KAgMgSnO₄ (P2₁/c, No. 14), Pd_Ag center by r²SCAN+rVV10, against HSE06's band edges -> donor CTL below the CB minimum 1.94 eV, acceptor level above the VBM 2.02 eV, deepest defect level measured from the nearest band edge 0.92 eV, photon energy at the acceptor emission maximum 1.65 eV, classical capture barrier 2.27 eV
AgCuAl2Te4 (I-4), interstitial H by r²SCAN, against HSE06's band edges -> donor CTL below the CB minimum 1.30 eV, acceptor level above the VBM 0.76 eV, deepest defect level measured from the nearest band edge 0.76 eV, formation energy of H_i⁺ at the VBM 1.13 eV
Mg₂ZnSeS₂ (Cmc2₁, No. 36), Cr_Mg center by r²SCAN, against HSE06's band edges -> donor CTL below the CB minimum 2.46 eV, deepest-level depth for Cr 1.35 eV, acceptor level above the VBM 2.83 eV
scheelite lutetium phosphate, Agᵢ center by r²SCAN, against HSE06's band edges -> donor CTL below the CB minimum 2.32 eV, acceptor level above the VBM 5.54 eV, deepest defect level measured from the nearest band edge 2.32 eV